Calculated properties

pristine (111) facet of Cu, ordered monolayer of the amine C10H6F17N (R-NH2 → RNH2*, R = 1H,1H,2H,2H-perfluorodecyl), 3.64 molecules per nm², 2 per cell / BEEF-vdW on rev-vdW-DF2 geometries (remark: this kind of calculation missed its lab check; such changes were mostly too negative) / change in work function on coating -1.25 eV